## Ca₂MgPd₃ (space group #166)
r²SCAN results
states at the Fermi level: 0.32 per eV per atom

## AgCu₃ (space group #15)
r²SCAN results
states at the Fermi level: 0.27 per eV per atom

## Al₆NbV (space group #123)
r²SCAN results
states at the Fermi level: 0.15 per eV per atom

## AlRh₂Sc₆ (space group #71)
r²SCAN results
states at the Fermi level: 0.95 per eV per atom

## AlB₂Mn₂Rh₅ (space group #127)
r²SCAN results
states at the Fermi level: 0.28 per eV per atom

## MgZr3Ti (space group C2/m)
r²SCAN results
states at the Fermi level: 0.83 per eV per atom

## AgSb₄ (space group #14)
r2SCAN+rVV10 results
states at the Fermi level: 0.33 per eV per atom

## P₄Pd₇Tb₃ (space group #12)
r²SCAN results
states at the Fermi level: 0.54 per eV per atom

## B₂GeNb₂Ru₅ (space group #127)
r²SCAN results
states at the Fermi level: 0.31 per eV per atom

## CrNbSe₄ (space group #10)
r2SCAN+rVV10 results
states at the Fermi level: 0.14 per eV per atom

## NiAs-type nickel(II) telluride
r²SCAN results
states at the Fermi level: 0.62 per eV per atom

## AuHfNi₂Zn₃Zr₂ (space group #38)
r²SCAN results
states at the Fermi level: 0.56 per eV per atom

## ScTa6Sn6 (space group P6/mmm)
r²SCAN results
states at the Fermi level: 0.16 per eV per atom

## La₃S₂Te₂ (space group #12)
r2SCAN+rVV10 results
states at the Fermi level: 0.43 per eV per atom

## Co₂La₃ (space group #167)
r²SCAN results
states at the Fermi level: 0.58 per eV per atom

## Al₂CuY₃ (space group #123)
r²SCAN results
states at the Fermi level: 0.57 per eV per atom

## AuBNb (space group #63)
r²SCAN results
states at the Fermi level: 0.32 per eV per atom

## FeRh₅V₂ (space group #55)
r²SCAN results
states at the Fermi level: 0.59 per eV per atom

## As₂BaSn₂ (space group #166)
r2SCAN+rVV10 results
states at the Fermi level: 0.009 per eV per atom

## Ca₂Pt₃Sn (space group #166)
r²SCAN results
states at the Fermi level: 0.46 per eV per atom

## Ca₂GeZn (space group #11)
r²SCAN results
states at the Fermi level: 0.066 per eV per atom

## Na₂Se₆UZr₂ (space group #12)
r2SCAN+rVV10 results
states at the Fermi level: 0.33 per eV per atom

## Ac₂LiO₆Pd (space group #14)
r²SCAN results
states at the Fermi level: 0.64 per eV per atom

## La2Ir7 (space group R-3m)
r²SCAN results
states at the Fermi level: 0.88 per eV per atom

## Ag₄Br₅Cl₂ (space group #2)
r2SCAN+rVV10 results
states at the Fermi level: 0.46 per eV per atom

## Mg₅Ni₄Sc₉ (space group #123)
r²SCAN results
states at the Fermi level: 0.76 per eV per atom

## GeMg₅Y₆ (space group #65)
r²SCAN results
states at the Fermi level: 0.87 per eV per atom

## Ca₂PdPt₂ (space group #15)
r²SCAN results
states at the Fermi level: 0.34 per eV per atom

## CaIrSi2 (space group Cmcm)
r²SCAN results
states at the Fermi level: 0.33 per eV per atom

## Sr2Pt6GaGe (space group C2/m)
r²SCAN results
states at the Fermi level: 0.29 per eV per atom

## Ag3GaBr2F6 (space group C2/m)
r²SCAN results
states at the Fermi level: 0.33 per eV per atom

## AgAu₄Sr₂Zn₃ (space group #115)
r²SCAN results
states at the Fermi level: 0.43 per eV per atom